First-principles data

1. a-SiO₂ (4.1 Si-CH₃/nm²), C atom (in C5H8O2; bonded to O and 3 C; C-O 1.42 Å, C-C 1.49 to 1.52 Å) of reacted acetylacetone (enol) (turned into C6H11O2 (with CH3 from the slab, on Si)), adsorption density 0.69 nm⁻²: r2SCAN ΔSCF on r2SCAN+rVV10 geometries (remark: its lab check passed, but had no case like this; one small patch, and a learned potential made the glass; other products may be lower) C 1s binding energy (referenced to the vacuum level of the adsorbate-free surface, calibrated to one measured line) 291.36 eV